N12 predicts that Sn4MgS5 [R-3m] (constrained to the Pb4MgS5 lattice) has a density of states within about 0.2 eV of the Fermi level of 0.017 states/eV per atom.

AM05 predicts that MgYScNi2 [I-4m2] has a density of states within about 0.2 eV of the Fermi level of 0.864 states/eV per atom.

DFT (LDA) gives MoAs2 (molybdenum diarsenide) [C2/m] (biaxial ε_∥ = -0.8%, (001) plane) a density of states within about 0.2 eV of the Fermi level of 0.348 states/eV per atom.

DFT (r2SCAN) predicts that TaZnAl [P4/nmm] has a density of states within about 0.2 eV of the Fermi level of 0.443 states/eV per atom, a Drude plasma energy (mean over directions) of 5.214 eV, a Drude plasma energy (in the basal plane) of 5.824 eV, a Drude plasma energy (along c) of 3.705 eV, a resistivity times mean free path, ρλ (mean over directions) of 12.24 10⁻¹⁶ Ω m² and a resistivity times mean free path, ρλ (in the basal plane) of 9.806 10⁻¹⁶ Ω m².

DFT-PBEsol predicts that Sc3AlC [Cmmm] has a density of states within about 0.2 eV of the Fermi level of 0.617 states/eV per atom.

DFT-PBEsol predicts that Ti2PtAl3 [P3m1] has a density of states within about 0.2 eV of the Fermi level of 0.632 states/eV per atom.

r²SCAN+SOC gives Ti2MoB2 [P4/mbm] a density of states within about 0.2 eV of the Fermi level of 0.466 states/eV per atom.

DFT-PBEsol predicts that ScCo2ZnGe2 [P-3m1] has a density of states within about 0.2 eV of the Fermi level of 0.596 states/eV per atom, a shear modulus (Hill average) of 60.26 GPa, a Young's modulus (Hill average) of 157.1 GPa, an elastic constant C11 of 273.4 GPa, an elastic constant C12 of 111.8 GPa and an elastic constant C13 of 74.50 GPa.

DFT (LDA) predicts that AgCoB [P4/nmm] has a density of states within about 0.2 eV of the Fermi level of 0.392 states/eV per atom.

vdW-DF2 predicts that Sc2Ag2C [R-3m] has a density of states within about 0.2 eV of the Fermi level of 0.453 states/eV per atom.

r²SCAN+SOC gives TaSi2 (tantalum disilicide) [Cmcm] (constrained to the HfSi2 lattice) a density of states within about 0.2 eV of the Fermi level of 0.396 states/eV per atom.

r²SCAN+SOC predicts that Nb3TiRh2 [P4mm] has a density of states within about 0.2 eV of the Fermi level of 0.906 states/eV per atom.

DFT-PBEsol predicts that HfRuCuSi2 [I-4m2] has a density of states within about 0.2 eV of the Fermi level of 0.650 states/eV per atom.

HISS predicts that Y2ZnIn [P4/mmm] has a density of states within about 0.2 eV of the Fermi level of 0.488 states/eV per atom, a mean Fermi velocity of 5.100 10⁵ m/s, a shear modulus (Hill average) of 41.86 GPa, a Young's modulus (Hill average) of 103.2 GPa, an elastic constant C11 of 94.59 GPa and an elastic constant C12 of 47.49 GPa.

DFT-PBEsol gives CoNiCuSn2 [P3m1] (biaxial ε_∥ = +1%, (11-20) plane) a density of states within about 0.2 eV of the Fermi level of 0.575 states/eV per atom, an energy relative to the unstrained cell of 2.155 meV/atom and a mean in-plane stress, positive in tension of 2.190 GPa.

DFT (r2SCAN) predicts that SrHg3Ga [I4mm] (-0.75% [100] uniaxial strain) has a density of states within about 0.2 eV of the Fermi level of 0.410 states/eV per atom, an energy relative to the unstrained cell of 0.179 meV/atom and a uniaxial stress, positive in tension of -0.293 GPa.

OFR2 predicts that FeNi7 [Fm-3m] has a density of states within about 0.2 eV of the Fermi level of 1.077 states/eV per atom, a spin polarisation near the Fermi level of -71.87 % and a largest spin moment on one atom of 2.914 μB.

LAK predicts that VMnGa [I4mm] (+1.5% [001] uniaxial strain) has a density of states within about 0.2 eV of the Fermi level of 0.924 states/eV per atom, a mean Fermi velocity of 2.549 10⁵ m/s, an energy relative to the unstrained cell of 1.362 meV/atom and a uniaxial stress, positive in tension of 2.603 GPa.

DFT-PBEsol predicts that NiAgCu3 [Imm2] (biaxial ε_∥ = +3%, (001) plane) has a density of states within about 0.2 eV of the Fermi level of 0.449 states/eV per atom, an energy relative to the unstrained cell of 12.83 meV/atom and a mean in-plane stress, positive in tension of 5.647 GPa.

HISS predicts that Pd2PtSn [P4/mmm] (biaxial ε_∥ = -4.5%, (001) plane) has a density of states within about 0.2 eV of the Fermi level of 0.164 states/eV per atom, a mean Fermi velocity of 4.190 10⁵ m/s, an energy relative to the unstrained cell of 65.94 meV/atom and a mean in-plane stress, positive in tension of -16.30 GPa.

DFT-PBEsol predicts that Ta2Ti2Ir3Rh [Fmmm] has a density of states within about 0.2 eV of the Fermi level of 0.944 states/eV per atom, a shear modulus (Hill average) of 86.32 GPa, a Young's modulus (Hill average) of 233.4 GPa, a Poisson's ratio (Hill average) of 0.352, a longitudinal speed of sound in a polycrystal of 4.922 km/s and a transverse speed of sound in a polycrystal of 2.351 km/s.

AM05 gives VGa3 [I4/mmm] a density of states within about 0.2 eV of the Fermi level of 0.261 states/eV per atom and a mean Fermi velocity of 2.250 10⁵ m/s.

N12 gives Ca2ZnCd3Ga2Al2 [C2] (+2.25% shear deformation between [001] and [010]) a density of states within about 0.2 eV of the Fermi level of 0.315 states/eV per atom, an energy relative to the unstrained cell of 1.113 meV/atom and a shear stress of 0.778 GPa.

BEEF-vdW predicts that Pb4CoCuAg2N2 [I4/mmm] has a density of states within about 0.2 eV of the Fermi level of 0.528 states/eV per atom.

SCAN predicts that YAlSn [P-6m2] has a density of states within about 0.2 eV of the Fermi level of 0.201 states/eV per atom and a mean Fermi velocity of 4.688 10⁵ m/s.

SCAN+rVV10 predicts that ScZrPSe [R3m] has a density of states within about 0.2 eV of the Fermi level of 0.279 states/eV per atom and a mean Fermi velocity of 3.355 10⁵ m/s.

hybrid DFT (HSE06) gives Zr3Ag2AuAl3 [P-62m] a density of states within about 0.2 eV of the Fermi level of 0.388 states/eV per atom.

r²SCAN+SOC predicts that Ti6IrBi [Pm-3] (biaxial ε_∥ = +1%, (001) plane) has a density of states within about 0.2 eV of the Fermi level of 0.996 states/eV per atom.

DFT (r2SCAN) predicts that MnAl (manganese aluminum) [P4/mmm] (at p = 5 GPa) has a density of states within about 0.2 eV of the Fermi level of 0.535 states/eV per atom, a mean Fermi velocity of 5.320 10⁵ m/s, a spin polarisation near the Fermi level of -33.68 % and a largest spin moment on one atom of 3.150 μB. When MnAl (τ, P4/mmm) at ambient pressure is measured, the ordered moment is 1.94 μB (for Mn).

DFT-PBEsol predicts that LuScZnIn [I4/mmm] (+1.5% biaxial strain in the (110) plane) has a density of states within about 0.2 eV of the Fermi level of 0.735 states/eV per atom, an energy relative to the unstrained cell of 2.468 meV/atom and a mean in-plane stress, positive in tension of 1.257 GPa.

MS-B86bl gives Ti2Ru [P-3m1] a density of states within about 0.2 eV of the Fermi level of 0.649 states/eV per atom, a spin polarisation near the Fermi level of 3.82 % and a largest spin moment on one atom of 1.158 μB.

vdW-DF gives TaTi3C2N2 [I4/mmm] a density of states within about 0.2 eV of the Fermi level of 0.383 states/eV per atom.